First-principles data

Within r2SCAN+SOC, the (100) surface of AuSn5Sb4 in I4/mmm (4.2 Å film) (remark: doubtful: it includes the strain energy of another functional's geometry) is found to have an E_surf of 0.30 J m-2. The neutral point defect Cᵢ in NiMoSrP₂ in No. 119 (25-atom cell, chemical potentials of the pure elements) was studied in rev-vdW-DF2 (remark: doubtful: it includes the strain energy of another functional's geometry), where its formation energy equals 1.13 eV. WTa₂ZrC₄ in No. 119 was studied in PET-MAD-S 1.6 (machine-learned potential), where its lowest ω_opt(Γ) (< 0 if imaginary) equals 45.60 cm-1. Within DFT (r2SCAN), the Hf₂CSb(11-20) surface in No. 166 (6.8 Å thin film) is found to have an E_surf of 1.73 J m-2. The point defect Zr_Y in Zn₄PdY in No. 216 (1 out of 4) was studied in MACE-MPA-0 (machine-learned potential), where its energy of substitution equals 0.68 eV. Within PET-OMat-S (machine-learned potential), a neutral Co-on-Ni antisite (next to 9 Co and 3 Ni) in Co13Ni3 in Amm2 (32-atom cell, Ni-rich) is found to have a formation energy of 0.01 eV. The (110) surface of TiRhAs in F-43m (6.2 Å film) was studied in SCAN+rVV10, where its calculated band gap equals 0.00 eV. MnCeSi in No. 129 was studied in DFT (PBEsol), where its density of states within about 0.4 eV of the Fermi energy equals 1.982 states/eV per atom.